First-principles data

Calculations on triclinic Na3MgNbO5 [P-1] with r2SCAN meta-GGA yield a theoretical band gap of 3.92 eV.
Calculations on tetragonal KPt2Zn2 [I4/mmm] with r2SCAN meta-GGA yield a volume of 19.8 Å³/atom.
In the lab, LaSi (Pnma) shows a formation enthalpy of -130 kJ/mol, or -0.65 eV/atom (298 K). With r2SCAN meta-GGA, we obtain for orthorhombic LaSi [Cmcm] a formation energy of -0.81 eV/atom.
Calculations on orthorhombic WIrB [Pnma] with r2SCAN meta-GGA yield a density of 17.95 g/cm³, an energy above competing phases of 128 meV/atom, a cohesive energy of 7.34 eV/atom and a states at Fermi level of 0.23 per eV per atom.
With r2SCAN+rVV10, we obtain for monoclinic KScGeS4 [P21] a volume of 23.4 Å³/atom.
Calculations on monoclinic BiGaO3 [Cm] with r2SCAN+rVV10 yield a theoretical least direct gap of 3.33 eV.
Calculations on monoclinic LuAlSe3 [P21/m] with r2SCAN+rVV10 yield a theoretical band gap of 2.29 eV.
Measurements on CuFe2O4 (phase not stated) find a formation enthalpy of -231.35 kcal/mol (298 K). Calculations on rhombohedral CuFe2O4 [R3m] with r2SCAN meta-GGA yield a formation energy of -1.34 eV/atom.
With HSE06+D3, we obtain for rhombohedral InSbTe3 [R3m] a volume of 29.9 Å³/atom.
Calculations on SiH2F2 [P-43m] with HSE06 hybrid DFT yield a theoretical least direct gap of 7.62 eV.
With DFT (PBE), we obtain for Ba2BeP2 [Ibam] a theoretical band gap of 0.60 eV.
Calculations on Tl2WO4 [I4/mmm] with HSE06 hybrid DFT yield a theoretical band gap of 1.11 eV.